{"compound": "layered hexagonal aluminum nitride", "method": "WC", "remark": "doubtful: it includes the strain energy of another functional's geometry", "E − EWZ [meV/atom]": 98.12}
{"compound": "gallium nitride", "space_group": "P6_3/mmc", "method": "PBEsol", "E − EWZ [meV/atom]": 574.2}